First-principles data

Within WC, Fe2As2O7 in C2/m is found to have a net moment of 0.73 μB/atom.
Cu2HgSiSeS2Te in Cm (under uniaxial strain of -1.5% in the [100] direction, other dimensions fixed) was studied in TPSSh, where its computed band gap equals 1.01 eV.
Zr2Pt2Se7Te in P3m1 (under uniaxial strain of +1.5% in the [1-100] direction, other dimensions fixed) was studied in r²SCAN+D3(BJ), where its mean distance to the nearest neighbour equals 2.625 Å, its shortest distance from Zr to its first shell of neighbours equals 2.692 Å and its longest distance from Zr to its first shell of neighbours equals 2.713 Å.
ordered Sn0.6Ge0.2Si0.2 in R3m (+1.8% [1-100]/[0001] shear strain) was studied in r2SCAN, where its lowest optical phonon at the zone centre (negative if imaginary) equals 31.01 cm⁻¹.
As2O2Se in I4/mmm was studied in N12 (remark: without LO-TO splitting), where its top optical phonon equals 441 cm-1.
Ni3CuSi2 in P6/mmm was studied in MGGAC, where its density of states within about 0.2 eV of the Fermi level equals 0.448 states/eV per atom.
PdNiO2 in R-3m (ε_biax = -1% in the (0001) plane) was studied in MACE-MPA-0 (machine-learned potential) (remark: without LO-TO splitting), where its top optical phonon equals 511 cm-1.
PtPdAgAl in P4mm was studied in M06-SX, where its density of states within about 0.2 eV of the Fermi level equals 0.182 states/eV per atom and its mean Fermi velocity equals 13.80 10⁵ m/s.